When Rh5Al (space group P4/mmm) is calculated with r2SCAN meta-GGA, the a is 2.746 Å, the c lattice constant is 10.83 Å, the density ρ is 11.01 g/cc, the mean nearest-neighbour distance is 2.613 Å and the minimum atomic pair distance r_min is 2.550 Å.